Calculated properties

With r²SCAN with HSE06 band edges, we obtain for the Lu vacancy in Y$_{3}$LuO$_{6}$ (space group C2) (Wyck. 2a, frac. coords. 0 0.5 0) an E(2-/3-) - E$_{VBM}$ of 1.93 eV and an E$_{CBM}$ - E(2-/3-) of 3.66 eV.

Calculations on C vacancy in C20H4F10O6 (space group P21/c) (site 4e at 0.33 0.7 0.42) with r²SCAN+rVV10 with HSE06 band edges yield an acceptor ionization energy (0/1-) of 3.50 eV and an E$_{CBM}$ - E(0/1-) of 1.16 eV.